DFT (r2SCAN) predicts that RuIrGaSi (space group F-43m) has an interband ε2 (3 eV) of 16 and an interband ε2 (5 eV) of 8.7.
DFT (r2SCAN) predicts that Zr$_{2}$AgGa$_{3}$ (space group Cm, no. 8) has an interband ε2 (0.5 eV) of 50, an interband ε2 (0.75 eV) of 44, an interband ε2 (1 eV) of 31, an interband ε2 (1.25 eV) of 24, an interband ε2 (1.5 eV) of 22 and an interband ε2 (2 eV) of 20.
r2SCAN+rVV10 predicts that PtSnS3 (space group Pnma) has an interband ε2 (3 eV) of 15 and an interband ε2 (5 eV) of 7.7.
DFT (r2SCAN) predicts that ScCuZn4 (space group Pmma) has an interband ε2 (3 eV) of 14 and an interband ε2 (5 eV) of 6.7.
DFT (r2SCAN) gives Ta$_{3}$PdN (space group Cmcm, no. 63) an interband ε2 (3 eV) of 15 and an interband ε2 (5 eV) of 10.
DFT (r2SCAN) predicts that Mg$_{2}$Pd$_{8}$P (space group P4/mmm, no. 123) has an interband ε2 (3 eV) of 12 and an interband ε2 (5 eV) of 5.0.
DFT (r2SCAN) gives Ca2Zn5Ge (space group Cmcm) an interband ε2 (3 eV) of 11 and an interband ε2 (5 eV) of 5.4.
DFT (r2SCAN) gives Mg$_{4}$Ir$_{2}$Au (space group I4/mmm, no. 139) an interband ε2 (3 eV) of 14 and an interband ε2 (5 eV) of 4.2.
DFT (r2SCAN) predicts that Sc$_{2}$Ni$_{9}$Al (space group P4/mmm, no. 123) has an interband ε2 (0.5 eV) of 47, an interband ε2 (0.75 eV) of 40, an interband ε2 (1 eV) of 36, an interband ε2 (1.25 eV) of 35, an interband ε2 (1.5 eV) of 37 and an interband ε2 (2 eV) of 31.
DFT (r2SCAN) predicts that BaCaPd$_{2}$Zn$_{2}$ (space group P-3m1, no. 164) has an interband ε2 (3 eV) of 7.4 and an interband ε2 (5 eV) of 3.3.
DFT (r2SCAN) predicts that Pt2Mo-type VNi$_{2}$ (space group Immm, no. 71) has an interband ε2 (0.5 eV) of 35, an interband ε2 (0.75 eV) of 34, an interband ε2 (1 eV) of 33, an interband ε2 (1.25 eV) of 35, an interband ε2 (1.5 eV) of 37 and an interband ε2 (2 eV) of 35.
DFT (r2SCAN) predicts that HfNb$_{2}$Si$_{2}$ (space group P4/mbm, no. 127) has an interband ε2 (3 eV) of 18 and an interband ε2 (5 eV) of 13.
DFT (r2SCAN) predicts that Y$_{4}$Ni$_{3}$Ge$_{8}$ (space group Pmm2, no. 25) has an interband ε2 (0.5 eV) of 58, an interband ε2 (0.75 eV) of 30, an interband ε2 (1 eV) of 20, an interband ε2 (1.25 eV) of 17, an interband ε2 (1.5 eV) of 19 and an interband ε2 (2 eV) of 19.
DFT (r2SCAN) gives Y$_{5}$Ni$_{2}$As (space group I4/mcm, no. 140) an interband ε2 (0.5 eV) of 67, an interband ε2 (0.75 eV) of 44, an interband ε2 (1 eV) of 34, an interband ε2 (1.25 eV) of 30, an interband ε2 (1.5 eV) of 22 and an interband ε2 (2 eV) of 15.
DFT (r2SCAN) gives Fe$_{6}$RhIr (space group P4/mmm, no. 123) an interband ε2 (3 eV) of 16 and an interband ε2 (5 eV) of 6.9.
DFT (r2SCAN) predicts that Mg$_{2}$ZrZn (space group Pmmm, no. 47) has an interband ε2 (3 eV) of 11 and an interband ε2 (5 eV) of 10.
DFT (r2SCAN) gives Zr$_{5}$Sb$_{3}$N (space group P6$_{3}$/mcm, no. 193) an interband ε2 (3 eV) of 13 and an interband ε2 (5 eV) of 11.
DFT (r2SCAN) gives CaZn$_{11}$Si (space group C2/m, no. 12) an interband ε2 (0.5 eV) of 98, an interband ε2 (0.75 eV) of 85, an interband ε2 (1 eV) of 78, an interband ε2 (1.25 eV) of 64, an interband ε2 (1.5 eV) of 51 and an interband ε2 (2 eV) of 37.
DFT (r2SCAN) predicts that HfZrAu (space group I4mm, no. 107) has an interband ε2 (0.5 eV) of 40, an interband ε2 (0.75 eV) of 47, an interband ε2 (1 eV) of 36, an interband ε2 (1.25 eV) of 26, an interband ε2 (1.5 eV) of 29 and an interband ε2 (2 eV) of 23.
DFT (r2SCAN) gives Ru$_{4}$Ga$_{3}$Al (space group Pmmm, no. 47) an interband ε2 (0.5 eV) of 42, an interband ε2 (0.75 eV) of 12, an interband ε2 (1 eV) of 5.4, an interband ε2 (1.25 eV) of 2.9, an interband ε2 (1.5 eV) of 1.8 and an interband ε2 (2 eV) of 3.4.
DFT (r2SCAN) gives Zr$_{2}$NiSi (space group Amm2, no. 38) an interband ε2 (3 eV) of 12 and an interband ε2 (5 eV) of 9.5.
DFT (r2SCAN) gives Ti$_{6}$ZnAs$_{2}$ (space group P-62m, no. 189) an interband ε2 (0.5 eV) of 33, an interband ε2 (0.75 eV) of 32, an interband ε2 (1 eV) of 35, an interband ε2 (1.25 eV) of 33, an interband ε2 (1.5 eV) of 29 and an interband ε2 (2 eV) of 20.
DFT (r2SCAN) gives Ag$_{3}$Au$_{4}$Zn$_{2}$ (space group C2/m, no. 12) an interband ε2 (3 eV) of 5.2 and an interband ε2 (5 eV) of 4.2.
DFT (r2SCAN) gives La$_{4}$Co$_{3}$Ga$_{16}$ (space group P4/mmm, no. 123) an interband ε2 (3 eV) of 20 and an interband ε2 (5 eV) of 8.0.
DFT (r2SCAN) gives Ti$_{4}$RhC$_{2}$S (space group P-6m2, no. 187) an interband ε2 (3 eV) of 16 and an interband ε2 (5 eV) of 11.
DFT (r2SCAN) predicts that YPt4Al3 (space group R-3m) has an interband ε2 (3 eV) of 6.8 and an interband ε2 (5 eV) of 6.6.
DFT (r2SCAN) predicts that Ba$_{5}$ZnIn$_{4}$ (space group P4/mmm, no. 123) has an interband ε2 (3 eV) of 3.5 and an interband ε2 (5 eV) of 3.5.
DFT (r2SCAN) predicts that ZrNb$_{2}$As (space group Cmcm, no. 63) has an interband ε2 (0.5 eV) of 35, an interband ε2 (0.75 eV) of 35, an interband ε2 (1 eV) of 33, an interband ε2 (1.25 eV) of 30, an interband ε2 (1.5 eV) of 27 and an interband ε2 (2 eV) of 22.
DFT (r2SCAN) gives Mg$_{3}$In$_{2}$Sn (space group Cmmm, no. 65) an interband ε2 (0.5 eV) of 171, an interband ε2 (0.75 eV) of 84, an interband ε2 (1 eV) of 28, an interband ε2 (1.25 eV) of 14, an interband ε2 (1.5 eV) of 8.8 and an interband ε2 (2 eV) of 14.
DFT (r2SCAN) gives TaNbAuZn (space group Cmm2) an interband ε2 (3 eV) of 16 and an interband ε2 (5 eV) of 12.
DFT (r2SCAN) predicts that Ca3Pd2Cu7 (space group R-3m) has an interband ε2 (0.5 eV) of 82, an interband ε2 (0.75 eV) of 41, an interband ε2 (1 eV) of 31, an interband ε2 (1.25 eV) of 19, an interband ε2 (1.5 eV) of 15 and an interband ε2 (2 eV) of 11.
DFT (r2SCAN) gives Mn$_{2}$Co$_{2}$RhIrAl$_{2}$ (space group P-4m2, no. 115) an interband ε2 (0.5 eV) of 63, an interband ε2 (0.75 eV) of 33, an interband ε2 (1 eV) of 19, an interband ε2 (1.25 eV) of 21, an interband ε2 (1.5 eV) of 18 and an interband ε2 (2 eV) of 18.